* β-silicon nitride, point defect Au_Si, net spin 1 μB at charge -2 and 0 μB at charge -3: DFT-r2SCAN (remark: such values missed their lab check) Franck–Condon relaxation energy in charge state -2 after a vertical transition from charge state -3 0.96 eV, Huang–Rhys factor for lattice relaxation after the charge-state change -3 → -2, evaluated in charge state -2 47, effective mode energy in charge state -2, one-dimensional -2/-3 configuration coordinate 17 meV, Franck–Condon relaxation energy in charge state -3 after a vertical transition from charge state -2 0.90 eV, Huang–Rhys factor for lattice relaxation after the charge-state change -2 → -3, evaluated in charge state -3 40, effective mode energy in charge state -3, one-dimensional -2/-3 configuration coordinate 18 meV
* amorphous indium gallium zinc oxide with an atomic ratio of In:Ga:Zn = 5:1:3, O atom (bonded to 3 In and 1 Zn at 2.03 to 2.34 Å), defect-free, quenched sample 4: LAK on r2SCAN geometries (remark: such values missed their lab check; a learned potential made the glass; the sign means little, as η is near 1) ¹⁷O NMR quadrupolar coupling parameter C_Q 1.32 MHz